Pd1 Se6 Ta2, 2D slab, +1.6% in-plane uniaxial strain perpendicular to the shortest lattice vector, other dimensions fixed by GGA-PBEsol => DOS within ~0.2 eV of E<sub>F</sub> 0.161 states/eV per atom, energy difference ΔE with respect to the unstrained lattice 2.093 meV/atom, uniaxial stress (tension positive) 1.231 N/m
rock-salt InAs by PBEsol+D3 => DOS within ~0.2 eV of E<sub>F</sub> 0.540 states/eV per atom, mean Fermi velocity ⟨v<sub>F</sub>⟩ 8.722 10⁵ m/s
MnP-type RhGe by GGA-PBEsol => DOS within ~0.2 eV of E<sub>F</sub> 0.433 states/eV per atom
As1 Cu3 Li3 P1 (P3m1, no. 156) by r²SCAN => DOS within ~0.2 eV of E<sub>F</sub> 0.052 states/eV per atom
rock-salt LaS by GGA-PBE => DOS within ~0.2 eV of E<sub>F</sub> 0.588 states/eV per atom, mean Fermi velocity ⟨v<sub>F</sub>⟩ 6.772 10⁵ m/s, orientationally averaged unscreened plasma frequency 5.676 eV, product of resistivity and electron mean free path, averaged over directions 11.25 10⁻¹⁶ Ω m²
Cd1 Cr1 O2 (P4/mmm, no. 123) by vdW-DF-C09 (remark: not the ground state) => DOS within ~0.2 eV of E<sub>F</sub> 0.573 states/eV per atom, mean Fermi velocity ⟨v<sub>F</sub>⟩ 2.470 10⁵ m/s, spin polarization near E<sub>F</sub> 78.43 %, maximum local spin moment 2.964 μ_B
alpha-Fe by GGA-PBE => DOS within ~0.2 eV of E<sub>F</sub> 0.968 states/eV per atom, mean Fermi velocity ⟨v<sub>F</sub>⟩ 3.972 10⁵ m/s, spin polarization near E<sub>F</sub> 45.84 %, G<sub>VRH</sub> 81.27 GPa, Hill-averaged Young's modulus 212.7 GPa, C<sub>11</sub> 268.5 GPa [measured: shear modulus 81.6 GPa (293 K), Young's modulus 211 GPa (electrolytic iron), C11 234 GPa (single crystal, 300 K)]
Ag2 Sn2 Sr1 Zr1 (R3m, no. 160), biaxial ε<sub>∥</sub> = -1.6%, (0001) plane by WC => DOS within ~0.2 eV of E<sub>F</sub> 0.204 states/eV per atom
La1 Te1 (Fm-3m, no. 225), same cell size and shape as YTe by PBEsol+SOC => DOS within ~0.2 eV of E<sub>F</sub> 0.594 states/eV per atom, mean Fermi velocity ⟨v<sub>F</sub>⟩ 7.207 10⁵ m/s
Al6 Ru3 Ti1 (Amm2, no. 38), under 10 GPa pressure by GGA-PBE => DOS within ~0.2 eV of E<sub>F</sub> 0.394 states/eV per atom
Cu1 Sb1 Te2 (R3m, no. 160) by DFT-LDA => DOS within ~0.2 eV of E<sub>F</sub> 0.443 states/eV per atom, mean Fermi velocity ⟨v<sub>F</sub>⟩ 4.459 10⁵ m/s
Ge2 Si5 Sn1 (P3m1, no. 156), biaxial ε<sub>∥</sub> = -0.8%, (0001) plane by GGA-PBEsol => DOS within ~0.2 eV of E<sub>F</sub> 0.135 states/eV per atom
Mo4 Ta3 Ti1 (Cmm2, no. 35), biaxial ε<sub>∥</sub> = +1%, (010) plane by GGA-PBEsol => DOS within ~0.2 eV of E<sub>F</sub> 0.908 states/eV per atom, energy difference ΔE with respect to the unstrained lattice 2.853 meV/atom, ⟨σ<sub>∥</sub>⟩ (tension positive) 3.144 GPa
Al1 As3 Au1 In1 (Cm, no. 8) by PBE+D3(BJ) => DOS within ~0.2 eV of E<sub>F</sub> 0.471 states/eV per atom
Cl2 Cu1 (P4/mmm, no. 123) by GFN1-xTB (tight binding) => DOS within ~0.2 eV of E<sub>F</sub> 0.482 states/eV per atom, mean Fermi velocity ⟨v<sub>F</sub>⟩ 3.665 10⁵ m/s
CoAgAl (P3m1) by GGA-PBE => DOS within ~0.2 eV of E<sub>F</sub> 0.738 states/eV per atom, mean Fermi velocity ⟨v<sub>F</sub>⟩ 3.230 10⁵ m/s, spin polarization near E<sub>F</sub> -43.59 %, maximum local spin moment 1.047 μ_B
Hf4 N5 Zr1 (I4/mmm, no. 139) by r²SCAN => DOS within ~0.2 eV of E<sub>F</sub> 0.297 states/eV per atom
V2W3N5 (P-6m2) by DFT-LDA => DOS within ~0.2 eV of E<sub>F</sub> 0.376 states/eV per atom
C1 Ge2 (I4/mmm, no. 139) by DFT-LDA (remark: doubtful) => DOS within ~0.2 eV of E<sub>F</sub> 0.414 states/eV per atom
TaWTe4 (P-6m2) by DFT-LDA => DOS within ~0.2 eV of E<sub>F</sub> 0.562 states/eV per atom
I1 Nb1 P1 (P-6m2, no. 187), under 0.5 GPa pressure by optB88-vdW => DOS within ~0.2 eV of E<sub>F</sub> 0.967 states/eV per atom
Br1 C2 I1 Sc2, 2D slab, same cell size and shape as Y<sub>2</sub>C<sub>2</sub>IBr by GGA-PBEsol => DOS within ~0.2 eV of E<sub>F</sub> 0.383 states/eV per atom
Co2 Cu1 Ru1 (C2/m, no. 12), uniaxial [010] strain of +3.6% by GGA-PBEsol (remark: not the ground state) => DOS within ~0.2 eV of E<sub>F</sub> 1.492 states/eV per atom, mean Fermi velocity ⟨v<sub>F</sub>⟩ 2.107 10⁵ m/s, spin polarization near E<sub>F</sub> -10.21 %, maximum local spin moment 1.131 μ_B, energy difference ΔE with respect to the unstrained lattice 9.552 meV/atom, σ (uniaxial, tension positive) 7.182 GPa
Ag1 Ge1 Y1 (P-62m, no. 189), uniaxial [11-20] strain of -2% by GGA-PBEsol (remark: doubtful: the k-mesh, or the interpolation on it, may be too coarse) => DOS within ~0.2 eV of E<sub>F</sub> 0.142 states/eV per atom